{"formula": "GaBe₂CuS₄", "sg": "I-4", "xc": "DFT-r2SCAN", "electronic permittivity by r2SCAN": 5.94}
{"formula": "Ga₂GeSe", "sg": "I-42d", "xc": "DFT-r2SCAN", "electronic permittivity by r2SCAN": 12.30}
{"formula": "CuGeON", "sg": "Pmc2₁", "xc": "DFT-r2SCAN", "electronic permittivity by r2SCAN": 5.20}
{"formula": "Ga₃CuAs₂Te₂", "sg": "P-4m2", "xc": "DFT-r2SCAN", "electronic permittivity by r2SCAN": 12.24}
{"formula": "V₃AgO₈", "sg": "P2₁/m", "xc": "DFT-r2SCAN", "electronic permittivity by r2SCAN": 6.12}
{"formula": "ilmenite cadmium metastannate", "sg": "R-3", "xc": "DFT-r2SCAN", "electronic permittivity by r2SCAN": 4.33}
{"formula": "SnTi₃O₈", "sg": "Immm", "xc": "DFT-r2SCAN", "electronic permittivity by r2SCAN": 6.05}
{"formula": "Zr₂Sc₂O₇", "sg": "C2/m", "xc": "DFT-r2SCAN", "electronic permittivity by r2SCAN": 3.86}
{"formula": "YSr₂SbO₆", "sg": "P2₁/c", "xc": "DFT-r2SCAN", "electronic permittivity by r2SCAN": 3.70}
{"formula": "Y₂CaSe₂S₂", "sg": "Pnma", "xc": "DFT-r2SCAN", "electronic permittivity by r2SCAN": 6.04}
{"formula": "WSc₂O₆", "sg": "P4₂/mnm", "xc": "DFT-r2SCAN", "electronic permittivity by r2SCAN": 5.07}
{"formula": "VLi₃S₄", "sg": "P-43m", "xc": "DFT-r2SCAN", "electronic permittivity by r2SCAN": 3.06}